Mn in place of Co at the B20 CoSi(001) ∥ O-terminated α-quartz SiO2(0001) coincidence interface, substituting for Co 1.3 Å from the interface plane, one solute atom per 1.54 nm², matched at 8:7 surface cells, rotated by 0°, SiO2 strained by 2.9% and 1.8%; r²SCAN (remark: not checked against measurements; an idealized interface, with no sites tried inside the SiO2; the partner has distorted; r2SCAN probably overstates its magnetism; the host has moments that may be an artifact; the interface was relaxed in a higher electronic state); segregation energy from substitutional solution in the CoSi bulk (negative when the solute is bound) -1.11 eV
P substituting for Si at the B20 CoSi(001)/N-terminated TiN(111) coincidence interface, substituting for Si 0.8 Å from the interface plane, one solute atom per 1.15 nm², matched at 6:15 surface cells, rotated by 0°, TiN strained by 1.5% and -2.4%; r²SCAN (remark: not checked against measurements; an idealized interface, with no sites tried inside the TiN; r2SCAN probably overstates its magnetism; may not be fully relaxed; the host has moments that may be an artifact; the interface was relaxed in a higher electronic state); segregation energy from substitutional solution in the CoSi bulk (negative when the solute is bound) -0.32 eV